Simulation summary

When Zr3Se in Cmcm, no. 63 (+1.5% [010] uniaxial strain) is calculated with HSE06, the computed band gap is 0.0 eV.
When SrPd2AsP3 in Imm2, no. 44 ((010) in-plane biaxial strain of +1.6%) is calculated with HSE06, the E_strained − E_unstrained is 6.165 meV atom⁻¹ and the mean in-plane stress σ∥ (positive = tensile) is 2.901 GPa.
When Pt2ZnAl2 in P-3m1, no. 164 (at 8 gigapascals) is calculated with r²SCAN, the elastic stiffness constant C33 is 308.5 GPa, the elastic stiffness constant C44 is 78.31 GPa, the Poisson's ratio from the Hill-averaged bulk and shear moduli is 0.348, the polycrystalline longitudinal sound velocity is 5.086 km s⁻¹, the vt (polycrystal) is 2.459 km s⁻¹ and the θD from the mean sound velocity is 331.8 K.
When CCl2F2 in Fdd2, no. 43 (at 3 gigapascals) is calculated with PBEsol+D3, the computed band gap is 5.7 eV.